DFT results

- isolated system of one neutral titanium atom and one neutral zirconium atom, spin-polarized (unrestricted), lowest state found: scalar-relativistic r²SCAN number of unpaired electrons (nα − nβ) at r = 0.25 Å 2, number of unpaired electrons (nα − nβ) at r = 0.3 Å 2, number of unpaired electrons (nα − nβ) at r = 0.35 Å 4, number of unpaired electrons (nα − nβ) at r = 0.4 Å 4, number of unpaired electrons (nα − nβ) at r = 0.45 Å 2, number of unpaired electrons (nα − nβ) at r = 0.5 Å 0.00
- isolated system of one neutral lithium atom and one neutral zinc atom, spin-polarized (unrestricted), lowest state found: scalar-relativistic ωB97M-V (remark: unlike r2SCAN's) number of unpaired electrons (nα − nβ) at r = 0.3 Å 1, number of unpaired electrons (nα − nβ) at r = 0.35 Å 1, number of unpaired electrons (nα − nβ) at r = 0.4 Å 1, number of unpaired electrons (nα − nβ) at r = 0.45 Å 1, number of unpaired electrons (nα − nβ) at r = 0.5 Å 1
- isolated system of one neutral chlorine atom and one neutral iodine atom, spin-polarized (unrestricted), lowest state found: scalar-relativistic r²SCAN number of unpaired electrons (nα − nβ) at r = 0.7 Å 4, number of unpaired electrons (nα − nβ) at r = 0.8 Å 4, number of unpaired electrons (nα − nβ) at r = 0.9 Å 2, number of unpaired electrons (nα − nβ) at r = 1 Å 0.00, number of unpaired electrons (nα − nβ) at r = 1.1 Å 0.00, number of unpaired electrons (nα − nβ) at r = 1.2 Å 0.00
- isolated system of one neutral beryllium atom and one neutral selenium atom, spin-polarized (unrestricted), lowest state found: scalar-relativistic r²SCAN (remark: spin-contaminated, so the true ground state's may differ) number of unpaired electrons (nα − nβ) at r = 0.125 Å 0.00
- an isolated pair of neutral N and P atoms, lowest electronic state found, spin-unrestricted: scalar-relativistic r²SCAN number of unpaired electrons (nα − nβ) at r = 0.35 Å 2, number of unpaired electrons (nα − nβ) at r = 0.4 Å 2, number of unpaired electrons (nα − nβ) at r = 0.45 Å 2, number of unpaired electrons (nα − nβ) at r = 0.5 Å 2, number of unpaired electrons (nα − nβ) at r = 0.6 Å 2, number of unpaired electrons (nα − nβ) at r = 0.7 Å 2
- an isolated pair of neutral S and Hf atoms, lowest electronic state found, spin-unrestricted: scalar-relativistic r²SCAN (remark: spin-contaminated, so the true ground state's may differ) number of unpaired electrons (nα − nβ) at r = 2 Å 0.00
- isolated system of one neutral antimony atom and one neutral mercury atom, spin-polarized (unrestricted), lowest state found: scalar-relativistic r²SCAN number of unpaired electrons (nα − nβ) at r = 0.4 Å 1, number of unpaired electrons (nα − nβ) at r = 0.45 Å 1, number of unpaired electrons (nα − nβ) at r = 0.5 Å 1, number of unpaired electrons (nα − nβ) at r = 0.6 Å 3, number of unpaired electrons (nα − nβ) at r = 0.7 Å 1, number of unpaired electrons (nα − nβ) at r = 0.8 Å 1
- isolated system of one neutral vanadium atom and one neutral tungsten atom, spin-polarized (unrestricted), lowest state found: scalar-relativistic r²SCAN number of unpaired electrons (nα − nβ) at r = 1.3 Å 1, number of unpaired electrons (nα − nβ) at r = 1.4 Å 1, number of unpaired electrons (nα − nβ) at r = 1.5 Å 1, number of unpaired electrons (nα − nβ) at r = 1.6 Å 1